Crystal & System & Functional & Remark & Result \\
\hline
a-SiO$_2$ slab with 4.1 surface OH per nm² & MoO2Cl2 adsorbed on a full inhibitor layer of tris(dimethylamino)(methyl)silane (bound by SiMe(NMe2)3 + H* → SiC5H15N2* + C2H7N; 1.4 per nm²), less one molecule per cell,, surface cell area 1.45 nm² & transition-state theory on rev-vdW-DF2//r2SCAN+rVV10 & not checked against measurements; one patch of a glass that a learned potential made; the slab has a lower form; with estimated vibrations & log10(k$_{des}$/s⁻¹) for molecular desorption at 250 °C 11.9 \\
amorphous Si$_3$N$_4$, surface groups: 4.3 NH$_2$/nm² + 4.3 NH/nm² & (cyclopentadienyl)tris(dimethylamido)hafnium adsorbed on a full inhibitor layer of butyltrihydroxysilane (bound by Si(nBu)(OH)3 + NH2* → SiC4H11O3* + NH3; 3.4 per nm²), surface cell area 1.16 nm² & transition-state theory on optB88-vdW//r2SCAN+rVV10 & not checked against measurements; one patch of a glass that a learned potential made; the slab has a lower form; with estimated vibrations & log10(k$_{des}$/s⁻¹) for molecular desorption at 150 °C 8.1; log10(k$_{des}$/s⁻¹) for molecular desorption at 250 °C 10.2; log10(k$_{des}$/s⁻¹) for molecular desorption at 350 °C 11.6 \\
bare Cu(111) & tricarbonyl(2,3-dimethylbutadiene)ruthenium adsorbed on a full inhibitor layer of acetic acid (bound by AcOH → C2H3O2* + ½ H2; 6.7 per nm²), less one molecule per cell,, 1.48 nm² cell & transition-state theory on r2SCAN+rVV10 & not checked against measurements; the inhibitors move aside, over an unknown barrier; with estimated vibrations & log10(k$_{des}$/s⁻¹) for molecular desorption at 150 °C 12.2 \\
clean tungsten (110) surface & (cyclopentadienyl)tris(dimethylamido)hafnium adsorbed on a full inhibitor layer of butylamine (bound by BuNH2 → C4H10N* + ½ H2; 6.1 per nm²), less one molecule per cell,, surface cell area 1.48 nm² & transition-state theory on r2SCAN+rVV10 & not checked against measurements; with estimated vibrations & log10(k$_{des}$/s⁻¹) for molecular desorption at 150 °C 11.6 \\
bare (100) face of TiN & tricarbonyl(trimethylenemethane)ruthenium adsorbed on a full inhibitor layer of butanal (bound by butanal → C4H7O* + ½ H2; 5.6 per nm²), surface cell area 1.78 nm² & transition-state theory on r2SCAN+rVV10 & not checked against measurements; its electronic state is in doubt; with estimated vibrations & log10(k$_{des}$/s⁻¹) for molecular desorption at 150 °C 12.8 \\
amorphous Al2O3 with 7.2 OH per nm² & MoO2Cl2 adsorbed on a full inhibitor layer of hexafluoroacetylacetone (enol) (bound by Hhfac + OH* → C5HO2F6* + H2O; 2.7 per nm²), less one molecule per cell,, 1.11 nm² cell & transition-state theory on optB88-vdW//r2SCAN+rVV10 & not checked against measurements; one patch of a glass that a learned potential made; the slab has a lower form; with estimated vibrations & log10(k$_{des}$/s⁻¹) for molecular desorption at 250 °C 12.3 \\
clean ruthenium (0001) surface & tricarbonyl(2,3-dimethylbutadiene)ruthenium adsorbed on a full inhibitor layer of butanethiol (bound by BuSH → C4H9S* + ½ H2; 5.7 per nm²), surface cell area 1.57 nm² & transition-state theory on optB88-vdW//r2SCAN+rVV10 & not checked against measurements; with estimated vibrations & log10(k$_{des}$/s⁻¹) for molecular desorption at 150 °C 12.2 \\